| Formula | Symmetry | Case | Method | Result |
|---|---|---|---|---|
| BaRh2B2 | I4/mmm | element: Rh | r2SCAN, with a core hole | site-averaged rhodium 3d5/2 XPS binding energy calculated with a core hole 307.84 eV; site-to-site spread in Rh 3d5/2 binding energy (max − min) 0.00 eV |
| Li6CaPb2O6 | R-3 | - | r2SCAN | electron effective mass for density of states calculations 4.59 m_e; minimum directional electron effective mass 0.87 m_e; heaviest principal electron mass 2.88 m_e; vertical energy gap from the conduction band edge to the next band up 1.46 eV; density of states effective mass of holes m$_{dh}$ 14.61 m_e; hole effective mass in the lightest direction 4.43 m_e |
| Pb$_{2}$PoSe | R$\bar{3}$m | - | r2SCAN+rVV10 | magnetic moment per atom 0.0 μB/atom |
| NaPa3O8 | R-3m | - | optB86b-vdW | theoretical energy gap 2.1 eV |